Computed values

[DFT (LDA)] monoclinic Al1 Ga4 In1 N6 (space group Cm): E_f = -0.83 eV atom⁻¹
[SevenNet-l3i5 (machine-learned potential)] LiAuTa2O6 (space group R3): E_f = -2.19 eV atom⁻¹